* Mo (Im-3m), ordered alloy with niobium at a site fraction x = 1/16 on the molybdenum sublattice, neutral Mo15Nb cell of symmetry Pm-3m, in tension along [100], other stresses relaxed: DFT (r2SCAN) volume change (at 15% tensile strain) 5.8 %, volume change (at 17.5% tensile strain) 6.0 %
* SiH2CH3 adsorbate on the Si-terminated (011) surface of IrSi (axis setting b < a < c) precovered with 19.1 Ir atoms per nm², 1.57 nm² cell: rev-vdW-DF2 (remark: an adsorbed state may be short-lived) shortest bond from adsorbate Si to surface Ir 2.37 Å, longest C-H bond length within the adsorbate 1.11 Å, C-Si bond length within the adsorbate 1.89 Å, Si-H bond length within the adsorbate 1.50 Å
* Pd/Ru(10-10) (single adatom): transition-state theory on RPBE with PBEsol's prefactor (remark: the same calculation in r2SCAN+rVV10 missed its lab check on barriers; the program warned about an electronic state; the slab's magnetism may be an artefact) rate per path of hopping in the second easiest direction (25 °C) 7e-05 s⁻¹, rate per path of hopping in the second easiest direction (100 °C) 0.14 s⁻¹, rate per path of hopping in the second easiest direction (250 °C) 860 s⁻¹, rate per path of hopping in the second easiest direction (400 °C) 110000 s⁻¹
* fourth transition state in the aqueous cleavage of the Zr-O bond of ZrF3-OZr(OH)3 (a cluster model of ZrO2) by H2O2 (keeping its O-O bond), 3 further explicit waters, etchant at 1 mol/L, a path on which the metal first binds the new group; at this point: Zr-O breaks: B3LYP-D4/C-PCM Zr-O distance (bond to the leaving group) 2.974 Å, magnitude of the imaginary frequency 112 cm-1
* the gas-phase ligand exchange SiH2(CH3)2 + BH3 → SiH3CH3 + BH2CH3: transition-state theory with Eckart tunneling on CCSD(T)//ωB97X-D3(BJ) (remark: not checked against measurements) log10 of the rate constant in cm³ molecule⁻¹ s⁻¹ (100 °C, high-pressure limit) -22.3, log10 of the rate constant in cm³ molecule⁻¹ s⁻¹ (200 °C, high-pressure limit) -20.4, log10 of the rate constant in cm³ molecule⁻¹ s⁻¹ (300 °C, high-pressure limit) -19.2, log10 of the rate constant in cm³ molecule⁻¹ s⁻¹ (400 °C, high-pressure limit) -18.3
* amorphous In2O3, O atom (of those within 4 Å) whose 1s level changes most at an O vacancy holding one H (charge -1; with two electrons trapped on metals): r2SCAN ΔSCF (remark: not checked against measurements; a learned potential made the glass; without the cell's charged background, about 0.2 eV higher per unit of positive charge; most sites may ionize in a larger cell; some sites aren't minima in HSE06; some sites include a lasting rearrangement of the glass; most sites are probably less stable than at charge +1) core-level O 1s binding-energy shift (relative to its element's mean in the defect-free film, mean over 9 sites) -0.37 eV, core-level O 1s binding-energy shift (relative to its element's mean in the defect-free film, lowest of 9 sites) -1.20 eV, core-level O 1s binding-energy shift (relative to its element's mean in the defect-free film, highest of 9 sites) 0.43 eV, core-level O 1s binding-energy shift (relative to its element's mean in the defect-free film, mean over the 5 sites where it's bonded to 3 In) -0.57 eV, core-level O 1s binding-energy shift (relative to its element's mean in the defect-free film, mean over the 4 sites where it's bonded to 4 In) -0.13 eV
* amorphous InGaZnO4 with a surface OH density of 6.9 nm⁻², band of the rock of CH3 bonded to N (the 3rd highest in wavenumber of 4 such; one mode per cell) at the reacting site before the step O-H* + O-SiMe2(NMe2)* → (O)2SiMe2* + HNMe2 (earlier: SiMe2(NMe2)2 binds at O-H and loses NMe2 as HNMe2), 1.2 nm² cell: DFT-PBEsol (remark: not checked against measurements; one small patch, and a learned potential made the glass) infrared intensity (per cell, field normal to the surface) 3.9 km/mol
* aqueous-phase scission of the Si-N linkage of the cluster Si(NH2)2(OH)-N(SiH3)2 (model for Si3N4) by HO2⁻, keeping the anion's O-O bond unbroken, 3 further explicit waters, etchant at 1 mol/L, associative path: ωB97M-V/C-PCM//B3LYP-D4 (remark: this method missed its lab check; in ωB97M-V/SMD it lies below a neighboring minimum, so is no barrier from that side) Gibbs energy of the second transition state relative to the separated reactants (H transfer, 25 °C) 57.6 kJ/mol
* amorphous In-Zn mixed oxide with a molar In-to-Zn ratio of 1:3, Zn atom (bonded to 4 O; 2.45 Å from the defect) at interstitial H (charge +1; as a hydroxyl; nearest metals Zn at 2.4 Å, Zn at 2.5 Å, In at 2.6 Å, In at 2.7 Å and In at 2.7 Å): DFT (r2SCAN) (remark: such values missed their lab check; a learned potential made the glass) quadrupole coupling C_Q of ⁶⁷Zn 19.5 MHz, field-gradient asymmetry η 0.86
* α-Al2O3 (R-3c), calcium at the aluminum position complexed with germanium at the aluminum position, in its lowest form at each charge: DD-r2SCAN (remark: not checked against measurements) relaxation volume (charge +2, Fermi level at the valence band top) 14.8 Å³, relaxation volume (charge +2, Fermi level at the conduction band bottom) 30.9 Å³
* vacant O site in amorphous In–Zn oxide (In:Zn = 1:2), 156-atom sample no. 5: hybrid DFT (HSE06) (remark: a learned potential made the glass; not checked against measurements; corrected for the glass's own relaxation) long-range migration barrier from the deepest site (charge +2) 1.56 eV
* a 6-atom Au cluster on monolayer MoSe2, unreacted with the surface: r2SCAN+rVV10 (remark: this method missed its lab check; the flat form isn't level) energy of the heaped or upright form less the flat-lying form 0.00 eV
* the gas-phase dissociative ionization e⁻ + MgCp(OtBu) → MgCp⁺ + OtBu + 2 e⁻: B2GP-PLYP-D3(BJ)//ωB97X-D3(BJ) (remark: not checked against measurements) thermochemical threshold energy at 0 K 10.79 eV
* amorphous In-Ga mixed oxide with a molar In-to-Ga ratio of 1:2, O atom (bonded to 1 In and 2 Ga; to 1 In and 3 Ga without the defect; 3.20 Å from the defect) at an O vacancy (charge +2; the missing O was bonded to 2 In and 1 Ga; nearest metals In at 2.1 Å, Ga at 2.2 Å, In at 2.5 Å, In at 2.9 Å and In at 3.1 Å): DFT (r2SCAN) (remark: not checked against measurements; a learned potential made the glass; includes a lasting rearrangement of the glass; without the cell's charged background, about 0.2 eV higher per unit of positive charge; with the core hole its sign may differ) initial-state O 1s binding-energy shift (relative to its element's mean in the defect-free film) -0.03 eV, initial-state O 1s binding-energy shift (relative to the same atom without the defect) -0.14 eV
* AsH3 on an aminated monoclinic HfO2(001) slab with 3.8 bridging NH2 and 3.8 bridging OH per nm², coverage 0.95 per nm², intact: ωB97M-V//r2SCAN+rVV10 (remark: not checked against measurements; the surface is metastable, as it has a lower form) adsorption energy (negative if bound) -0.48 eV
* H_i beneath the ferromagnetic Co(0001) surface, the most weakly bound atom of an adsorbed layer of 14.7 H atoms/nm² (7 per cell), with the others left on the surface, most stable site up to 2.15 Å deep: r2SCAN+rVV10 on rescaled rev-vdW-DF2 geometries (remark: the same calculation in rev-vdW-DF2 missed its lab check on pure metals) energy relative to H on the surface 0.59 eV